211 MAX phase Ti2AlC; vdW-DF2; net magnetization 0.00 μB per atom
Cu12Sb4S13 (I-43m); vdW-DF2; lattice parameter along the a axis 10.788 angstrom; vs measured: a = 10.34 Å (tetrahedrite)